DFT results

formula & space group & case & functional & remark & result \\
\hline
Zr$_{6}$CN$_{5}$ & P4/mmm & - & r2SCAN meta-GGA & - & volume 12.2 Å³/atom \\
Ti3Co2PtGe3 & R32 & - & DFT (PBEsol) & - & energy of mixing from TiPtGe and TiCoGe in the P-6m2 structure -2.765 meV/atom; Poisson's ratio (Hill average) 0.305; longitudinal speed of sound in a polycrystal 5.662 km/s; transverse speed of sound in a polycrystal 3.001 km/s; elastic Debye temperature 416.1 K \\
Sr$_{2}$ZnO$_{2}$Br$_{2}$ & C2/m & - & OFR2 & - & volume 21.4 Å³/atom \\
Ba4SrAu2S7O & Cm & +3% biaxial strain in the (100) plane & r2SCAN meta-GGA & without LO-TO splitting & highest zone-center phonon frequency 488 cm-1 \\
PdAlF$_{6}$ & C2/m & - & r2SCAN+rVV10 & doubtful: two programs disagree under rVV10 & lattice constant b 8.216 Å \\
Be$_{2}$CuAlTe$_{4}$ & I$\bar{4}$2m & at 4.5 GPa & HISS & without LO-TO splitting & highest zone-center phonon frequency 522 cm-1 \\
Ge$_{3}$Si & R3m & +2% biaxial strain in the (0001) plane & HSE06 hybrid DFT & - & calculated band gap 0.63 eV \\
BaZnGa$_{3}$ & I$\bar{4}$m2 & - & r2SCAN meta-GGA & - & volume 22.0 Å³/atom \\